formula & system & functional & remark & shortest Al–O bond [Å] & longest Al–O bond length [Å] \\
\hline
hydroxylated α-Al2O3(0001), with 15.3 bridging OH per nm² & surface Al atom (bonded to 5 O; 1.4 Å below the adsorbate-free surface's top heavy atom) beside intact adsorbed PF5, coverage 0.73 per nm² & r2SCAN+rVV10 & at best metastable, as a reacted form is lower; a bond of the surface opens & 1.79 & 1.90 \\